DFT results

Compound & Symmetry & Case & Method & Computed smallest direct gap [eV] \\
\hline
Sb2Se2Te & R3m & sheet, 2 layers & PBE0@PBE & 1.088 \\
Cs2FI & R-3m & (11-20)-oriented surface, 9.6 Å film & GGA-PBE & 3.441 \\